{"compound": "SmIn2Ga3O9", "space_group": "No. 185", "method": "DFT (r2SCAN)", "D_calc [g/cm³]": 6.81, "energy relative to the most stable decomposition products [meV per atom]": 56}
{"compound": "YScO3 (yttrium scandate)", "space_group": "No. 148", "method": "a learned potential, harmonic, on a structure that the potential relaxed and DFT didn't", "frequency of the softest zone-centre optic mode with a machine-learning interatomic potential (negative when imaginary) [1/cm]": 175, "maximum phonon frequency at Γ from a machine-learned interatomic potential (no NAC) [1/cm]": 632, "lowest vibrational wavenumber among modes that double the unit cell (machine-learned force field, negative when imaginary) [1/cm]": 90, "imaginary soft-mode frequency from an ML potential (most negative value, 0 if none) [1/cm]": 0, "upper limit of the phonon spectrum predicted by an ML potential [1/cm]": 735, "average vibrational frequency calculated with a machine-learned force field [1/cm]": 350}